With LDA, we obtain for a sheet of TiTe2 (remark: without LO-TO splitting) a top zone-centre optical mode of 280 1/cm.